Calculated properties

transition-state theory on optB88-vdW//r²SCAN+rVV10 predicts that (ethylcyclopentadienyl)(pyrrolyl)ruthenium adsorbed on methylated amorphous SiO2 (a model of SiOCH), with 2.8 Si-CH3 and 1.4 OH per nm² (1.45 nm² cell) (remark: not checked against measurements; one patch of a glass that a learned potential made; the slab may have a lower form) has an Arrhenius desorption activation energy of the intact molecule at 250 °C of 1.18 eV, a lg(k_des/s⁻¹), molecular desorption, T = 150 °C of 4.3, a lg(k_des/s⁻¹), molecular desorption, T = 250 °C of 7.0, a lg(k_des/s⁻¹), molecular desorption, T = 350 °C of 8.9 and a lg(k_des/s⁻¹), molecular desorption, T = 450 °C of 10.1. transition-state theory on r²SCAN+rVV10 predicts that MoOCl4 adsorbed on a full inhibitor layer of acetic acid (bound by AcOH → C2H3O2* + ½ H2; 5.6 per nm²), less one molecule per cell, on TiN(100) (clean surface) (A = 1.78 nm² per cell) (remark: not checked against measurements; with estimated vibrations) has an Arrhenius desorption activation energy of the intact molecule at 400 °C of 4.01 eV, a log10 of the prefactor of molecular desorption in s⁻¹ at 400 °C of 18.9, a lg(k_des/s⁻¹), molecular desorption, T = 250 °C of -19.8, a lg(k_des/s⁻¹), molecular desorption, T = 400 °C of -11.1 and a lg(k_des/s⁻¹), molecular desorption, T = 550 °C of -5.7. transition-state theory on rev-vdW-DF2//r²SCAN+rVV10 predicts that H2O adsorbed on a full inhibitor layer of benzenethiol (bound by PhSH + OH* → C6H5S* + H2O; 4.2 per nm²) on a-HfO2 slab with 6.7 surface OH per nm² (A = 1.19 nm² per cell) (remark: r2SCAN+rVV10 missed its lab check on layers' densities and losses; one patch of a glass that a learned potential made) has an Arrhenius desorption activation energy of the intact molecule at 250 °C of 0.87 eV, a lg(k_des/s⁻¹), molecular desorption, T = 150 °C of 6.2, a lg(k_des/s⁻¹), molecular desorption, T = 250 °C of 8.2, a lg(k_des/s⁻¹), molecular desorption, T = 350 °C of 9.5 and a lg(k_des/s⁻¹), molecular desorption, T = 450 °C of 10.5. transition-state theory on r²SCAN+rVV10 predicts that HfCl4 adsorbed on a full inhibitor layer of benzenethiol (bound by PhSH → C6H5* + S* + ½ H2; 1.9 per nm²), less one molecule per cell, on clean Ru(0001) (A = 1.57 nm² per cell) (remark: not checked against measurements; with estimated vibrations) has an Arrhenius desorption activation energy of the intact molecule at 250 °C of 2.77 eV, a log10 of the prefactor of molecular desorption in s⁻¹ at 250 °C of 17.6, a lg(k_des/s⁻¹), molecular desorption, T = 150 °C of -15.4, a lg(k_des/s⁻¹), molecular desorption, T = 250 °C of -9.1 and a lg(k_des/s⁻¹), molecular desorption, T = 350 °C of -4.8. transition-state theory on ωB97M-V//r²SCAN+rVV10 predicts that Mo(CO)6 adsorbed on a full inhibitor layer of acetic acid (bound by AcOH + OH* → C2H3O2* + H2O; 5.4 per nm²), less one molecule per cell, on a-Al2O3 slab with 7.2 surface OH per nm² (A = 1.11 nm² per cell) (remark: not checked against measurements; one patch of a glass that a learned potential made; the reference layer relaxed to a lower form; the slab has a lower form; with estimated vibrations) has an Arrhenius desorption activation energy of the intact molecule at 250 °C of 0.68 eV, a lg(k_des/s⁻¹), molecular desorption, T = 150 °C of 8.3, a lg(k_des/s⁻¹), molecular desorption, T = 250 °C of 9.9 and a lg(k_des/s⁻¹), molecular desorption, T = 350 °C of 10.9. transition-state theory on optB88-vdW//r²SCAN+rVV10 predicts that Mo(CO)6 adsorbed on a full inhibitor layer of butanoic acid (bound by nPrCOOH + NH2* → C4H7O2* + NH3; 4.3 per nm²), less one molecule per cell, on a-Si3N4 with 4.3 NH2/nm² and 4.3 NH/nm² (A = 1.16 nm² per cell) (remark: not checked against measurements; one patch of a glass that a learned potential made; the slab has a lower form; with estimated vibrations) has an Arrhenius desorption activation energy of the intact molecule at 250 °C of 0.70 eV, a lg(k_des/s⁻¹), molecular desorption, T = 150 °C of 8.0, a lg(k_des/s⁻¹), molecular desorption, T = 250 °C of 9.6 and a lg(k_des/s⁻¹), molecular desorption, T = 350 °C of 10.7. transition-state theory on r²SCAN+rVV10 gives benzoic acid adsorbed on bare Cu(111) (0.88 nm² cell) an Arrhenius desorption activation energy of the intact molecule at 250 °C of 0.92 eV, a log10 of the prefactor of molecular desorption in s⁻¹ at 250 °C of 17.0, a lg(k_des/s⁻¹), molecular desorption, T = 150 °C of 6.1, a lg(k_des/s⁻¹), molecular desorption, T = 250 °C of 8.2, a lg(k_des/s⁻¹), molecular desorption, T = 350 °C of 9.6 and a lg(k_des/s⁻¹), molecular desorption, T = 450 °C of 10.6. transition-state theory on r²SCAN+rVV10 predicts that tetrakis(dimethylamido)hafnium adsorbed on a full inhibitor layer of (diethylamino)trimethylsilane (bound by SiMe3(NEt2) → SiC7H18N* + ½ H2; 2.0 per nm²) on bare W(110) (1.48 nm² cell) (remark: not checked against measurements; with estimated vibrations) has an Arrhenius desorption activation energy of the intact molecule at 250 °C of 0.73 eV, a log10 of the prefactor of molecular desorption in s⁻¹ at 250 °C of 19.1, a lg(k_des/s⁻¹), molecular desorption, T = 150 °C of 10.4 and a lg(k_des/s⁻¹), molecular desorption, T = 250 °C of 12.1. transition-state theory on HSE06-D3(BJ)//r²SCAN+rVV10 predicts that MoO2Br2 adsorbed on amorphous WO3 with 4.1 OH/nm² (model of the native oxide on W) (A = 1.46 nm² per cell) (remark: not checked against measurements; one patch of a glass that a learned potential made) has an Arrhenius desorption activation energy of the intact molecule at 250 °C of 0.61 eV, a lg(k_des/s⁻¹), molecular desorption, T = 150 °C of 9.9, a lg(k_des/s⁻¹), molecular desorption, T = 250 °C of 11.3, a lg(k_des/s⁻¹), molecular desorption, T = 350 °C of 12.3 and a lg(k_des/s⁻¹), molecular desorption, T = 450 °C of 12.9. transition-state theory on optB88-vdW//r²SCAN+rVV10 gives MoCl5 adsorbed on a full inhibitor layer of acetic acid (bound by AcOH + OH* → C2H3O2* + H2O; 4.5 per nm²), less one molecule per cell, on hydroxylated monoclinic ZrO2(-111), with 4.5 bridging OH per nm² (1.33 nm² cell) (remark: not checked against measurements; with estimated vibrations) an Arrhenius desorption activation energy of the intact molecule at 400 °C of 1.00 eV, a lg(k_des/s⁻¹), molecular desorption, T = 250 °C of 8.1, a lg(k_des/s⁻¹), molecular desorption, T = 400 °C of 10.3 and a lg(k_des/s⁻¹), molecular desorption, T = 550 °C of 11.6. transition-state theory on r²SCAN+rVV10 gives bis(ethylcyclopentadienyl)ruthenium adsorbed on a full inhibitor layer of acetic acid (bound by AcOH → C2H3O* + O* + ½ H2; 3.9 per nm²) on clean Mo(110) (A = 1.54 nm² per cell) (remark: not checked against measurements; with estimated vibrations) an Arrhenius desorption activation energy of the intact molecule at 250 °C of 0.92 eV, a log10 of the prefactor of molecular desorption in s⁻¹ at 250 °C of 18.2, a lg(k_des/s⁻¹), molecular desorption, T = 150 °C of 7.3, a lg(k_des/s⁻¹), molecular desorption, T = 250 °C of 9.4 and a lg(k_des/s⁻¹), molecular desorption, T = 350 °C of 10.8. transition-state theory on optB88-vdW//r²SCAN+rVV10 gives bis(ethylcyclopentadienyl)ruthenium adsorbed on a full inhibitor layer of pyridine (bound by pyridine + H* → C5H6N*; 1.4 per nm²), less one molecule per cell, on a-TiO2 slab with 4.1 surface OH per nm² (A = 1.46 nm² per cell) (remark: not checked against measurements; one patch of a glass that a learned potential made; with estimated vibrations) an Arrhenius desorption activation energy of the intact molecule at 250 °C of 1.02 eV, a lg(k_des/s⁻¹), molecular desorption, T = 150 °C of 6.0, a lg(k_des/s⁻¹), molecular desorption, T = 250 °C of 8.4 and a lg(k_des/s⁻¹), molecular desorption, T = 350 °C of 9.9.